{"formula": "TaNb7As3P5", "sg": "C2", "case": "neutral Nb-on-As antisite (next to 6 Nb), 32-atom host supercell, chemical potentials taken from the elemental phases", "xc": "PBEsol", "ΔEf [eV]": 4.4}
{"formula": "Si", "sg": "Ia-3", "case": "neutral O interstitial, 32-atom cell, from the pure elements", "xc": "r2SCAN", "remark": "doubtful: it includes the strain energy of another functional's geometry", "ΔEf [eV]": -3.2}
{"formula": "MgAl2Se4", "sg": "I-4", "case": "neutral vacancy on the Se sublattice, 56-atom host supercell, chemical potentials taken from the elemental phases", "xc": "r2SCAN", "ΔEf [eV]": 3.7}
{"formula": "Ta2NbWS8", "sg": "P-6m2", "case": "neutral vacancy on the S sublattice (site 3 of 4), 36-atom host supercell, chemical potentials taken from the elemental phases", "xc": "HSE06+D3(BJ)", "remark": "doubtful: it includes the strain energy of another functional's geometry", "ΔEf [eV]": 3.2}
{"formula": "TaMnCo2", "sg": "Fm-3m", "case": "neutral vacancy on the Co sublattice, 32-atom host supercell, chemical potentials taken from the elemental phases", "xc": "PBEsol", "ΔEf [eV]": 1.5}
{"formula": "CaLa3Se4", "sg": "Cmmm", "case": "neutral La vacancy (site 2 of 2), 32-atom cell, from the pure elements", "xc": "r2SCAN", "ΔEf [eV]": 2.0}
{"formula": "BaSrPdAg", "sg": "F-43m", "case": "neutral vacancy on the Sr sublattice, 32-atom host supercell, chemical potentials taken from the elemental phases", "xc": "PET-OMAD-S (machine-learned potential)", "ΔEf [eV]": 1.6}
{"formula": "W2B", "sg": "I4/mcm", "case": "neutral vacancy on the W sublattice, supercell of 24 atoms, under tungsten-rich conditions", "xc": "PBEsol", "ΔEf [eV]": 2.9}
{"formula": "ordered Sn0.3125Ge0.6875", "sg": "P1", "case": "neutral vacancy on the Sn sublattice (site 1 of 5), supercell of 48 atoms, under germanium-rich conditions", "xc": "LDA", "remark": "doubtful: it includes the strain energy of another functional's geometry", "ΔEf [eV]": 0.6}
{"formula": "Ba6GaSb2", "sg": "P31m", "case": "neutral B interstitial, 27-atom host supercell, chemical potentials taken from the elemental phases", "xc": "HSE06", "remark": "doubtful: it includes the strain energy of another functional's geometry", "ΔEf [eV]": 0.9}
{"formula": "CdFe2O4", "sg": "I41/amd", "case": "neutral Fe vacancy, 28-atom cell, from the pure elements", "xc": "HSE06", "remark": "doubtful: it includes the strain energy of another functional's geometry", "ΔEf [eV]": 8.4}
{"formula": "As2SSe2", "sg": "P-1", "case": "neutral S-on-As antisite (next to 3 Se), 50-atom host supercell, chemical potentials taken from the elemental phases", "xc": "BEEF-vdW", "remark": "doubtful: it includes the strain energy of another functional's geometry", "ΔEf [eV]": 0.9}
{"formula": "Cr4GeSe8", "sg": "F-43m", "case": "neutral Se-on-Cr antisite, 26-atom host supercell, chemical potentials taken from the elemental phases", "xc": "HSE06", "remark": "doubtful: it includes the strain energy of another functional's geometry", "ΔEf [eV]": 3.0}
{"formula": "NaBa4B3N6", "sg": "Im-3m", "case": "neutral Na-on-Ba antisite, 28-atom host supercell, chemical potentials taken from the elemental phases", "xc": "SevenNet-l3i5 (machine-learned potential)", "ΔEf [eV]": 2.1}
{"formula": "VOF3", "case": "neutral vacancy on the O sublattice in a sheet, 40-atom host supercell, chemical potentials taken from the elemental phases", "xc": "BEEF-vdW", "remark": "doubtful: it includes the strain energy of another functional's geometry", "ΔEf [eV]": 2.7}
{"formula": "Ca8Sb5Te", "sg": "I-4", "case": "neutral Sb vacancy (site 1 of 2), 28-atom cell, from the pure elements", "xc": "PBEsol", "ΔEf [eV]": 1.6}
{"formula": "Ba2GeTe5", "sg": "Cm", "case": "neutral vacancy on the Ba sublattice, 32-atom host supercell, chemical potentials taken from the elemental phases", "xc": "MS1", "remark": "doubtful: it includes the strain energy of another functional's geometry", "ΔEf [eV]": 4.8}
{"formula": "Bi5SbTe9", "sg": "P3m1", "case": "neutral Sb interstitial, 45-atom cell, from the pure elements", "xc": "PBEsol+D3(BJ)", "remark": "doubtful: it includes the strain energy of another functional's geometry", "ΔEf [eV]": 1.3}
{"formula": "Mg3Pt2Au", "sg": "P4/mmm", "case": "neutral Mg-on-Au antisite, 54-atom host supercell, chemical potentials taken from the elemental phases", "xc": "vdW-DF-cx", "remark": "doubtful: it includes the strain energy of another functional's geometry", "ΔEf [eV]": 1.0}
{"formula": "TaWMoSe6", "sg": "Cm", "case": "neutral vacancy on the Se sublattice (site 1 of 6), 27-atom host supercell, chemical potentials taken from the elemental phases", "xc": "optPBE-vdW", "remark": "doubtful: it includes the strain energy of another functional's geometry", "ΔEf [eV]": 2.5}
{"formula": "HgNO3I", "sg": "Pnma", "case": "neutral Li interstitial, 48-atom host supercell, chemical potentials taken from the elemental phases", "xc": "r2SCAN+rVV10", "remark": "doubtful: a missing or small moment may come from starting with too little spin, or none", "ΔEf [eV]": -1.5}
{"formula": "Ba2AgIn3Sn4", "sg": "P-4m2", "case": "neutral vacancy on the In sublattice (4-fold site), 30-atom host supercell, chemical potentials taken from the elemental phases", "xc": "PBEsol", "ΔEf [eV]": -0.1}
{"formula": "Cs3PoSe", "sg": "P-6", "case": "neutral Se-on-Po antisite (site 2 of 2), 30-atom host supercell, chemical potentials taken from the elemental phases", "xc": "PBEsol", "ΔEf [eV]": -0.4}
{"formula": "SnGe4S2Te3", "sg": "Cm", "case": "neutral S-on-Ge antisite (site 1 of 4), 30-atom host supercell, chemical potentials taken from the elemental phases", "xc": "HSE06", "remark": "doubtful: it includes the strain energy of another functional's geometry", "ΔEf [eV]": 1.4}